Si(100)-(2×1), with one Cl on each dimer atom, surface Si atom (bonded to 3 Si, and to F of the adsorbate; 3.3 Å below the adsorbate-free surface's top heavy atom) beside reacted ClF3 (split into Cl (on Si) and 3 × F (on Si)), coverage 0.85 per nm²
functional: r2SCAN ΔSCF on r2SCAN+rVV10 geometries
remark: other products may be lower
Si 2p3/2 core-electron binding energy (CEBE) from the adsorbate-free substrate's vacuum level on a scale anchored to one measured line: 105.94 eV
Si 2p3/2 core-level shift with respect to the substrate line: 1.02 eV
Si 2p3/2 initial-state shift vs. the substrate line: 0.66 eV
final-state contribution to the Si 2p3/2 core-level shift relative to the substrate peak: 0.36 eV